First-principles data

At the r2SCAN on PBEsol geometries level, boron atoms randomly occupying nitrogen lattice sites in titanium nitride (TiN) (Fm-3m, no. 225) (12.0 per 100 lattice sites, or 24% of the N sites) shows a density of states at the Fermi level of 0.34 states/(eV atom).